Na32Mn7O28(CO4) [P1] by r²SCAN+U → compression modulus 59 GPa
TiPt2 [Immm] by r2SCAN → compression modulus 234 GPa
SrZrP2 [R-3m] by r2SCAN → compression modulus 81 GPa
ordered Ba0.875Sr0.125Al2O4 [P1] by r2SCAN → compression modulus 91 GPa
Gd3Ni6Ga2 [Im-3m] by r2SCAN → compression modulus 108 GPa
ScZr3 [P6_3/mmc] by r2SCAN → compression modulus 85 GPa
LiYbSb [Pnma] by r²SCAN+rVV10 → compression modulus 43 GPa
benitoite-type KCaP3O9 by r2SCAN → compression modulus 47 GPa
Ba2NiUO6 [Fm-3m] by r²SCAN+U → compression modulus 125 GPa
D022 VPt3 by r2SCAN → compression modulus 256 GPa
DyOsB2 [Pnma] by r2SCAN → compression modulus 219 GPa
Y8ZnNi3F32 [C2/m] by r²SCAN+U → compression modulus 96 GPa
PrCd2Sb [P4/mmm] by r²SCAN+rVV10 → compression modulus 59 GPa
KBa [R-3m] by r2SCAN → compression modulus 5 GPa
ordered Ba0.5Ca0.5Te2 [I422] by r²SCAN+rVV10 → compression modulus 36 GPa
Rb2In4O7 [P-31m] by r2SCAN → compression modulus 100 GPa
CaPb2 [I4_1/amd] by r²SCAN+rVV10 → compression modulus 42 GPa
NiIr2F9 [P321] by r2SCAN → compression modulus 43 GPa
Nb3Zn3N [Fd-3m] by r²SCAN+rVV10 → compression modulus 190 GPa
Cs2MnCl6 [Fm-3m] by r²SCAN+U+rVV10 → compression modulus 16 GPa
L21 Ru2CrGe by r2SCAN → compression modulus 252 GPa
Mo3Al2C [P4_132] by LDA → compression modulus 245 GPa [experiment: bulk modulus 221 GPa (β-Mn type, polycrystal, 298 K, Birch equation of state fit, B0' = 2.3, high-pressure synchrotron XRD)]
GdYPt [Pnma] by r2SCAN → compression modulus 72 GPa
Cs3AuGe4 [Pmmn] by r²SCAN+rVV10 → compression modulus 21 GPa
wurtzite-derived Zn2PN3 by r²SCAN+rVV10 → compression modulus 200 GPa
W31Zn [Fm-3m] by r2SCAN → compression modulus 313 GPa
ordered AuTe0.5S0.5 [Cm] by r2SCAN → compression modulus 22 GPa
CdSb2 [I4_122] by r²SCAN+rVV10 → compression modulus 36 GPa
Re2Fe7 [P-3m1] by r2SCAN → compression modulus 230 GPa
Hf3OsCu2 [P-3m1] by PBEsol → compression modulus 168 GPa
HgCd2Te3 [Cc] by r²SCAN+rVV10 → compression modulus 43 GPa
SrPm4S5 [R-3m] by r2SCAN → compression modulus 83 GPa